DFT results

formula & symmetry & system & method & remark & result \\
\hline
Ca2HfPt7P3 & I-4m2 & neutral Ca-on-Pt antisite (site 3 of 4), 26-atom cell & r2SCAN & - & largest atomic shift in the host crystal 0.209 angstrom \\
CdHg$_5$S$_2$Se$_2$Te$_2$ & C2 & - & Stillinger-Weber (force field) & - & transverse acoustic velocity v$_T$ in polycrystalline form 1.561 km s⁻¹; θ$_D$^el 170.3 K \\
CIn$_6$NP & P$\bar{1}$ & - & PBEsol & - & density of electronic states g(E) within roughly 0.4 eV on either side of the Fermi level 0.245 states/eV per atom; alloy formation enthalpy from the C2/m parent compounds In$_6$CN$_2$ and In$_6$CP$_2$ 26.24 meV per atom \\
Ca2Ag3AlSn4 & P-4m2 & neutral Ag interstitial, 30-atom cell & r2SCAN & - & largest atomic shift in the host crystal 0.979 angstrom \\
AlPt$_5$(100) surface & C2/m & 22.9 Å film & rev-vdW-DF2 & - & density of electronic states g(E) within roughly 0.2 eV on either side of the Fermi level 0.828 states/eV per atom \\
Si$_7$Zr$_{10}$ & P$\bar{3}$1m & - & BEEF-vdW & - & density of electronic states g(E) within roughly 0.4 eV on either side of the Fermi level 0.625 states/eV per atom \\
AlMg$_2$Rh$_2$ & P4/mbm & - & HSE06 & doubtful: it includes the strain energy of another functional's geometry & enthalpy of formation -0.78 eV/atom \\
wolframite InO$_4$Ta & - & $\mathrm{Sc_{In}}$, 1 in 4 & GW (G0W0 from r²SCAN) & - & computed widest gap in the density of states around E$_F$ 5.529 eV; computed highest occupied to lowest unoccupied eigenvalue gap 5.529 eV \\